vacuum-separated ZrO2 (110) slab containing 8 cation planes and constructed from the non-centrosymmetric orthorhombic structure (space group Pca2_1), polarization along c, chlorine substituted for oxygen 2:1 on both surfaces, 1 O replaced per surface per 37 Å² cell / LDA on r2SCAN+rVV10 geometries (remark: not checked against measurements) / surface energy (mean of both faces, relative to the crystal and free HCl and H2O at 0 K): 0.59 J/m² / energy relative to the bulk monoclinic (P21/c) phase and free HCl and H2O at 0 K: 212.1 meV per cation / energy of the crystal that it was cut from relative to the bulk monoclinic (P21/c) phase: 40.1 meV per cation / energy change from the bare film (per O replaced by 2 Cl, taking up HCl and giving off H2O, negative if favorable): -2.620 eV / magnitude of the difference between its faces' vacuum levels: 0.00 eV
unsupported 6-cation-layer HfO2 (010) slab cleaved from the monoclinic P21/c phase, 1 HF adsorbed on each surface per 26 Å² cell / PBEsol on r2SCAN+rVV10 geometries (remark: not checked against measurements) / surface energy (mean of both faces, relative to the crystal and free HF at 0 K): 0.34 J/m² / energy relative to the bulk monoclinic (P21/c) phase and free HF at 0 K: 94.6 meV per cation / energy change from the bare film (per HF taken up, negative if favorable): -1.863 eV
T-phase (P42/nmc) Hf0.5Zr0.5O2 (001) film with 6 layers of metal ions and vacuum on both sides, Miller indices referred to a 3.6 × 3.6 × 5.2 Å cell, alternating Hf and Zr planes, 1 O replaced by NH per 26 Å² cell on each surface / r2SCAN+rVV10 (remark: not checked against measurements) / surface energy (mean of both faces, relative to the crystal and free NH3 and H2O at 0 K): 2.35 J/m² / energy relative to the bulk monoclinic (P21/c) phase and free NH3 and H2O at 0 K: 720.1 meV per cation / energy of the crystal that it was cut from relative to the bulk monoclinic (P21/c) phase: 94.5 meV per cation / energy change from the bare film (per O replaced by NH, taking up NH3 and giving off H2O, negative if favorable): 1.029 eV